PBE0 predicts that At1 Fr1 Mn1 O6 (space group P312) (remark: not the ground state; doubtful) has a calculated largest E$_{g}$ near the Fermi energy of 2.746 eV.